Q: What does HSE06 give for a (010)-oriented CaNbBi2O8 surface in Cmmm, No. 65 (slab thickness = 10.7 Å) (remark: doubtful: it includes the strain energy of another functional's geometry)?
A: The surface energy is 0.49 J/m².

Task: estimate the PET-OMAD-S (machine-learned potential) result for the (100) surface of Mg2InBi in Pmmn (8.0 Å film).
Answer: surface energy 0.39 J/m²

Task: estimate the HSE06 result for the (100) surface of Ni4Au3 in I4/mmm (4.1 Å film) (remark: doubtful: it includes the strain energy of another functional's geometry).
Answer: surface energy 1.11 J/m²

Q: What does PET-OMat-S (machine-learned potential) give for a (010)-oriented VInF3 surface in C2/m, No. 12 (slab thickness = 8.0 Å)?
A: The surface energy is 0.27 J/m².

Q: What does OFR2 give for a (110)-oriented AuCu4 surface in I4/mmm, No. 139 (slab thickness = 7.7 Å) (remark: doubtful: it includes the strain energy of another functional's geometry)?
A: The surface energy is 1.50 J/m².
Measurements on Cu0.8Au0.2 (alloy) find a mean surface energy of 1.16 J/m² (1123 K).

Q: What does PBEsol give for the (100) surface of Hf2Ga2Al in Fdd2 (9.3 Å film)?
A: The surface energy is 1.86 J/m².

Q: What does PBEsol give for a (11-20)-oriented AuCoS2 surface in R-3m, No. 166 (slab thickness = 10.0 Å)?
A: The surface energy is 0.86 J/m².

Task: estimate the PET-MAD-S 1.6 (machine-learned potential) result for a (001)-oriented Sr2Bi3 surface in Pnna, No. 52 (slab thickness = 13.1 Å) (remark: doubtful: the cells may differ in a second way, such as a distortion that only some of them made, so their differences needn't come from the stated change).
Answer: surface energy 0.65 J/m²